Simulation summary

* OsHf$_{16}$Zn$_{15}$O$_{48}$ in R3, #146: r2SCAN enthalpy of formation -2.82 eV per atom
* Zr$_{10}$KO$_{2}$N$_{9}$ in P-3m1, #164: r2SCAN enthalpy of formation -2.08 eV per atom
* Sn$_{4}$Zr$_{3}$HfO$_{12}$ in Pc, #7: r2SCAN enthalpy of formation -2.69 eV per atom
* AlIn$_{4}$N$_{5}$ in P2$_{1}$, #4: r2SCAN enthalpy of formation -0.39 eV per atom
* Mg4Ti3N4 in P-3m1: r2SCAN enthalpy of formation -1.24 eV per atom
* Al$_{31}$ScN$_{32}$ in P-43m, #215: r2SCAN enthalpy of formation -1.60 eV per atom
* ZrZnK$_{2}$Se$_{3}$S in Cm, #8: r2SCAN+rVV10 enthalpy of formation -1.41 eV per atom
* Pd$_{5}$YTe in P4/mmm, #123: r2SCAN enthalpy of formation -0.64 eV per atom
* AlCo$_{3}$Nb$_{2}$ in P6$_{3}$/mmc, #194: r2SCAN enthalpy of formation -0.23 eV per atom
* MoTe$_{2}$O$_{7}$ in Pmn2$_{1}$, #31: r2SCAN+rVV10 enthalpy of formation -1.48 eV per atom
* Co$_{3}$VSi$_{6}$ in P-4c2, #116: r2SCAN enthalpy of formation -0.15 eV per atom
* Zn$_{4}$CuNi$_{3}$ in Pmm2, #25: r2SCAN enthalpy of formation -0.20 eV per atom
* B14As3P11 in C2: r2SCAN+rVV10 enthalpy of formation -0.41 eV per atom
* LaGdUO6 in Imm2: r2SCAN enthalpy of formation -3.66 eV per atom
* Sn$_{8}$Zn$_{8}$Cu$_{15}$NaOTe$_{7}$Se$_{24}$ in P1, #1: HSEsol enthalpy of formation -0.50 eV per atom
* AlFe$_{2}$B$_{2}$ in Pbam, #55: r2SCAN enthalpy of formation -0.33 eV per atom
* RuTa$_{3}$ in Pm-3n, #223: r2SCAN enthalpy of formation -0.30 eV per atom
* ThBaS$_{3}$ in Cmcm, #63: r2SCAN enthalpy of formation -2.37 eV per atom
* Hg$_{2}$Pt$_{3}$Ni$_{2}$ in Cmmm, #65: r2SCAN enthalpy of formation -0.02 eV per atom
* CaCs$_{2}$SiO$_{4}$ in I-4, #82: r2SCAN enthalpy of formation -2.67 eV per atom
* PdCa$_{2}$O$_{3}$ in Immm, #71: r2SCAN enthalpy of formation -2.33 eV per atom
* Hf6Zr7AsN12 in P-6m2: PBEsol enthalpy of formation -1.85 eV per atom
* CdAlO2 in R-3m: r2SCAN+U enthalpy of formation -2.25 eV per atom
* Mo$_{4}$Ti$_{3}$Na$_{3}$Si$_{4}$N$_{16}$ in P-3m1, #164: r2SCAN enthalpy of formation -1.07 eV per atom